## MoTaNb₂ (Fm-3m), on the lattice of Nb2WMo
HSE06 results
calculated band gap Eg: 0.00 eV

## TiCo4Cu (F-43m)
TM results
remark: doubtful
magnetization M: 0.75 μB per atom

## La₂O₃ (lanthana) (Pnma), -0.5% biaxial strain in the (100) plane
PET-OMat-S+D3(BJ) (machine-learned potential) results
E(ε) − E(0): 0.455 meV per atom
average in-plane normal stress (+ tensile, − compressive): -0.919 GPa

## Sr₂NiWO₆ (strontium nickel tungstate) (I4/m), +2% uniaxial strain along [001], other dimensions held
vdW-DF-cx results
magnetization M: 0.20 μB per atom

## Ag3BiO4 (P-43m)
PBEsol results
density of states within about 0.2 eV of the Fermi energy: 0.728 states/eV per atom

## In3Al5PAs7 (Pm)
PBEsol results
average volume per atom: 24.4 Å3/atom

## Pd₄RhSc₅ (P4/mmm), +1% biaxial strain in the (100) plane
PBEsol results
remark: doubtful
E(ε) − E(0): 2.165 meV per atom

## MgCd2Sn3O6 (P4mm)
rev-vdW-DF2 results
ΔHf: -1.34 eV per atom

## MgCa₂O₃ (P-3m1)
rigid-ion Morse (force field) results
wavenumber of the lowest-lying optical phonon at the Brillouin zone centre (negative if imaginary): 158.8 cm-1

## Ag₄LuYO₈ (I-4)
r2SCAN results
ΔHf: -1.52 eV per atom

## Cu₂TlCsBr₄ (I222)
PET-MAD-S 1.6+D3(BJ) (machine-learned potential) results
wavenumber of the lowest-lying optical phonon at the Brillouin zone centre (negative if imaginary): 21.14 cm-1

## Pd₉MnTa₂ (I4/mmm), I4/mmm order with 67% unlike pairs
PET-OMat-S (machine-learned potential) results
remark: not the ground state
ΔHf: -0.41 eV per atom

## GaPt₂Hg₂ (Immm)
rSCAN results
density of states within about 0.2 eV of the Fermi energy: 0.343 states/eV per atom

## SnHf₂S₂Se₄ (P3m1), at 1 GPa
GLLB-SC results
calculated band gap Eg: 0.93 eV

## C₁₀H₆As₄O₄ (Fmmm), +1.2% biaxial strain in the (001) plane
r²SCAN+D3(BJ) results
average volume per atom: 14.9 Å3/atom

## Pd₂Rh₇Ni (C2), +0.8% biaxial strain in the (001) plane
HSE06 results
density of states within about 0.2 eV of the Fermi energy: 0.564 states/eV per atom
near-EF spin polarization: -55.68 %
largest local magnetic moment (spin contribution): 1.454 Bohr magnetons

## In₄CdP₄S (R3m), +1% biaxial strain in the (0001) plane
PET-OMat-S (machine-learned potential) results
average volume per atom: 26.8 Å3/atom

## Rh₃Ti₅ (Im-3m)
HSE06 results
ΔHf: -0.71 eV per atom

## Pb₂SnSr₃Ba₃Ge₃ (C2)
HSE06 results
calculated band gap Eg: 0.00 eV

## Ge₉Si₂C (P3m1)
MACE-MPA-0 (machine-learned potential) results
wavenumber of the lowest-lying optical phonon at the Brillouin zone centre (negative if imaginary): 41.26 cm-1

## Ga₃InAsP₃ (Amm2)
PET-OMat-S (machine-learned potential) results
isotropic shear modulus μ (Hill approximation): 38.68 GPa
E_Hill: 96.93 GPa
isotropic Poisson ratio (VRH): 0.253
empirically estimated Vickers hardness: 5.841 GPa
longitudinal sound speed in the polycrystalline material: 5.131 km s⁻¹
vt (polycrystal): 2.951 km s⁻¹

## L21 AlCo₂Mn, -0.8% biaxial strain in the (110) plane
v2-sregTM results
density of states within about 0.2 eV of the Fermi energy: 0.476 states/eV per atom
average Fermi velocity: 1.703 10⁵ m/s
near-EF spin polarization: 89.01 %
largest local magnetic moment (spin contribution): 2.577 Bohr magnetons

## Zn₂Mg₂HgSeTe₄ (Cm), +1% biaxial strain in the (010) plane
r2SCAN results
longest Mg bond length in the first coordination shell: 2.808 Å
strain perpendicular to the (010) plane: -0.788 %

## 1T-niobium diselenide, -2.4% uniaxial strain along [11-20]
r²SCAN+D3(BJ) results
mean transverse strain ε_trans: 0.545 %